compound & case & method & remark & net Bader charge of the nitrogen atom in the ground state [e] & Bader atomic charge q(N) in the core-hole final state, hole charge counted [e] & Bader electrons gained by the adsorbate upon core-hole creation (overestimates the charge transfer) \\
\hline
bare (110)-oriented tungsten surface & N atom (in C8H21N2Si; bonded to 2 C and Si) of reacted SiH2(NEt2)2 (split into C8H21N2Si (on W) and H (on W)), surface concentration Γ = 0.67 nm⁻² & r2SCAN on r2SCAN+rVV10 geometries & other products may be lower & -1.55 & -1.34 & 0.60 \\